Calculated properties

Within transition-state theory on rev-vdW-DF2//r2SCAN+rVV10, the reaction [C6H6N]* + CCTBA → [C6H6N]Co2(CO)5(C6H10)* + CO (CCTBA = dicobalt hexacarbonyl tert-butylacetylene) at a full inhibitor layer of aniline (bound by aniline → C6H6N* + ½ H2; 4.5 per nm²), less one molecule per cell, on bare TiN(100) (1.78 nm² cell, gas at 10 Pa) (remark: not checked against measurements; from a constrained structure, not a true saddle; with estimated vibrations) is found to have a kB T² d ln k/dT for the reaction from the adsorbed state at 250 °C of 3.01 eV, a decadic logarithm of the rate coefficient in s⁻¹ for reaction out of the adsorbed state at 250 °C of -16.1 and a log10 of the reaction probability per surface collision at 250 °C of -29.1.
The reaction Mo(C6H6)(C6H6·H)* + H2 → Mo(C6H6·H)(H2)* + C6H6 (with the co-reactant's H-H bond parted) on methylated amorphous SiO2 (a model of SiOCH), with 2.8 Si-CH3 and 1.4 OH per nm², carrying the product of O-H* + Mo(C6H6)2 → O-Mo(C6H6)(C6H6·H)* (surface cell area 1.45 nm², p = 10 Pa) was studied in transition-state theory on rev-vdW-DF2//r2SCAN+rVV10 (remark: not checked against measurements; a lower path may exist; one patch of a glass that a learned potential made; the slab may have a lower form), where its kB T² d ln k/dT for the reaction from the adsorbed state at 250 °C equals 0.80 eV, its decadic logarithm of the rate coefficient in s⁻¹ for reaction out of the adsorbed state at 250 °C equals 3.5 and its log10 of the reaction probability per surface collision at 250 °C equals -9.3.